nickel titanate (P1) / r2SCAN+U / m*$_{DOS}$ (electrons) 9.8 mₑ / effective density of states in the conduction band at 300 K 7.7e+20 per cm³ / energy difference from the first conduction band to the next with the same spin 0.07 eV / separation between E$_c$↑ and E$_c$↓ 0.01 eV / valence-band hole effective mass 6.8 mₑ / m*$_{DOS}$,h 4.9 mₑ
double perovskite BiLaO$_6$Sr$_2$ / DFT-r2SCAN / m*$_{DOS}$ (electrons) 0.63 mₑ / effective density of states in the conduction band at 300 K 1.3e+19 per cm³ / energy separation to the next conduction band 0.35 eV / valence-band hole effective mass 2.7 mₑ / m*$_{DOS}$,h 3.4 mₑ / valence-band effective DOS at 300 K 1.6e+20 per cm³
yttrium oxyselenide (P6$_3$/mmc) / DFT-r2SCAN / m*$_{DOS}$ (electrons) 1.0 mₑ / effective density of states in the conduction band at 300 K 2.7e+19 per cm³ / energy separation to the next conduction band 0.39 eV / valence-band hole effective mass 0.98 mₑ / m*$_{DOS}$,h 2.0 mₑ / valence-band effective DOS at 300 K 7.1e+19 per cm³
magnesium telluride (R3m) / r2SCAN+rVV10 / m*$_{DOS}$ (electrons) 0.19 mₑ / effective density of states in the conduction band at 300 K 2.2e+18 per cm³ / energy separation to the next conduction band 0.55 eV / valence-band hole effective mass 1.4 mₑ / m*$_{DOS}$,h 2.7 mₑ / valence-band effective DOS at 300 K 1.1e+20 per cm³